ZnGeSe (space group P3m1)
functional: r2SCAN+SOC
electronic density of states near the Fermi level (within about 0.2 eV): 0.313 states/eV per atom
average vF: 8.230 10⁵ m/s

orthorhombic MgHgZn2Te4 (space group Amm2), (010) in-plane biaxial strain of +1%
functional: MN12-SX
calculated lowest direct bandgap: 1.278 eV

trigonal TiN2O6F2 (space group P-3m1)
functional: r2SCAN+D3(BJ)
volume: 10.7 A^3/atom

rhombohedral K2FeRuO6 (space group R3m), -1.5% uniaxial strain parallel to [0001]
functional: HSE06
maximum local spin moment: 1.905 μB